Simulation summary

V6Ti2Zr [C2/m, monoclinic] by PET-OMat-S (machine-learned potential) (remark: without LO-TO splitting) => highest-frequency Γ mode without LO–TO splitting 231 cm-1
CdGa4Sb4Se [R3m] by DFT-HSE06 => theoretical band-gap energy 0.74 eV
Ni4Mo5 [I4/mmm, tetragonal], uniaxial [110] strain of -2% by PET-OMat-S (machine-learned potential) => E(ε) − E(0) 2.712 meV/atom, tension-positive uniaxial stress -2.869 GPa
La6GeTe3S2 [C2/m], +2.4% uniaxial strain along [010] by HSE12s+SOC => theoretical band-gap energy 0.00 eV
ordered Zn0.25Hg0.75P2 [C2/m, monoclinic], (100) in-plane biaxial strain of +0.75% by rVV10 (remark: doubtful: a label or description may not fit the structure that was computed) => cell volume per atom 22.0 A^3/atom
SnSc5Se4 [I4/m, tetragonal] by OFR2 (remark: doubtful: it includes the strain energy of another functional's geometry) => E_f -1.50 eV per atom
Cu4SiGeS6 [P1] by DD-PBE0 => theoretical Eg (direct) 1.118 eV
BaPdPb3 [I4mm] by DFT-PBEsol => Voigt–Reuss–Hill shear modulus 16.36 GPa, isotropic Young's modulus in the Voigt–Reuss–Hill (VRH) scheme 44.56 GPa, elastic stiffness c11 75.25 GPa, elastic stiffness c12 39.76 GPa, elastic stiffness c13 44.92 GPa, elastic stiffness c33 73.24 GPa
AgBSe2 [I-42d, tetragonal] by DFT-PBEsol (remark: doubtful: the cell is unstable against strain in DFT) => elastic stiffness c11 125.7 GPa, elastic stiffness c12 75.40 GPa, elastic stiffness c13 71.83 GPa, elastic stiffness c33 90.27 GPa, elastic stiffness c44 -21.76 GPa
Li2ZnGeS4 [C2] by DFT-HSE06 => theoretical band-gap energy 3.89 eV [measured: Li2ZnGeS4 (α, orthorhombic): band gap 4.07 eV]
BiSnGa [I4mm, tetragonal], (100) in-plane biaxial strain of -0.5% by PET-OMAD-S (machine-learned potential) => cell volume per atom 24.9 A^3/atom
VMoS3Se [P3m1] by DFT (LDA) => net magnetization 0.10 μ_B/atom
MoPbO4 [I41/a, tetragonal], external pressure of 16 GPa by GLLB-SC => effective mass of electrons 1.16 m_0
In4AgHf5 [P4/mmm, tetragonal] by DFT-r2SCAN => E_f -0.19 eV per atom
Zr8C4O [P-4m2] by SevenNet-0 (machine-learned potential) => Voigt–Reuss–Hill shear modulus 59.73 GPa, isotropic Young's modulus in the Voigt–Reuss–Hill (VRH) scheme 158.0 GPa, elastic stiffness c11 330.4 GPa, elastic stiffness c12 98.03 GPa, elastic stiffness c13 91.48 GPa, elastic stiffness c33 176.0 GPa
CdFeMn [Pnma, orthorhombic] by DFT-PBEsol => longitudinal acoustic velocity (polycrystalline average) 4.066 km/s, speed of sound (shear waves, polycrystal) 1.994 km/s, Debye temperature ΘD from the average sound velocity 273.8 K
AlSCl [P21/m] by r²SCAN+D3(BJ) => incompressibility 16 GPa
Li8Pt [I4/mmm, tetragonal], (001) in-plane biaxial strain of -3.6% by DFT (LDA) => density of states N(E) averaged over approximately EF ± 0.2 eV 0.400 states/eV per atom
W2Ru7Co [P3m1] by BLYP => net magnetization 0.04 μ_B/atom
rocksalt TaC by DFT-r2SCAN => density of states N(E) averaged over approximately EF ± 0.2 eV 0.301 states/eV per atom, Fermi-surface average of vF 9.958 10⁵ m/s
BaSrGe2Se4 [P2/m], on the lattice of BaSrSn2Se4 by DFT-HSE06 (remark: doubtful) => direction-averaged hole mass mh (harmonic mean) 0.691 m_0
ordered WS0.75Se1.25 [Pm, monoclinic], (001) in-plane biaxial strain of +1.6% by HSE06@PBE => theoretical Eg (direct) 1.690 eV
TiSiO4 [I-4m2, tetragonal] by DFT-PBEsol => E_f -2.85 eV per atom
HgCu2SiS2TeSe [P1, triclinic] by DFT-HSE06 => longest Te bond length in the first coordination shell 2.744 angstrom